{"formula": "Ni replacing Si at the (011) twin boundary in C54-phase TiSi2", "case": "1.13 nm² of boundary area per solute atom, cell axes in order of increasing length a, b, c", "xc": "DFT-PBEsol", "remark": "not checked against measurements", "minimum segregation energy over all sites, relative to a substitutional site in bulk TiSi2 (negative if bound) [eV]": -0.53}
{"formula": "Cl substituting for Si at the metastable form of the coincidence interface of C54 TiSi2(001) with N-terminated wurtzite AlN(000-1)", "case": "substituting for Si 0.8 Å from the interface plane, one solute atom per 0.79 nm², matched at 4:9 surface cells, rotated by 0.1°, AlN strained by 2.5% and 1.9%, with a the shortest axis and c the longest", "xc": "DFT (r2SCAN)", "remark": "not checked against measurements; an idealized interface, with no sites tried inside the AlN; the clean interface may be only metastable", "impurity segregation energy with respect to a substitutional lattice site in bulk TiSi2 (negative if bound) [eV]": -1.26}
{"formula": "S substituting for Ti at the coincidence interface of C54 TiSi2(001) with Ti-terminated TiN(111)", "case": "substituting for Ti 0.7 Å from the interface plane, one solute atom per 1.38 nm², matched at 7:19 surface cells, rotated by 4.2°, TiN strained by -3.1% and -3.6%, with a the shortest axis and c the longest", "xc": "DFT (r2SCAN)", "remark": "not checked against measurements; an idealized interface, with no sites tried inside the TiN; may not be fully relaxed; the host has moments that may be an artifact; the interface was relaxed in a higher electronic state", "impurity segregation energy with respect to a substitutional lattice site in bulk TiSi2 (negative if bound) [eV]": -3.30}
{"formula": "Sb substituting for Si at the coincidence interface of C54 TiSi2(001) with Si-terminated 3C-SiC(111)", "case": "one solute in every 0.59 nm², 3:7 surface cells coincident, 10.7° twist, SiC lattice strained by 1.6% and 1%, axes ordered from a (shortest) to c (longest)", "xc": "DFT (r2SCAN)", "remark": "not checked against measurements; an idealized interface, with no sites tried inside the SiC", "minimum segregation energy over all sites, relative to a substitutional site in bulk TiSi2 (negative if bound) [eV]": -0.17}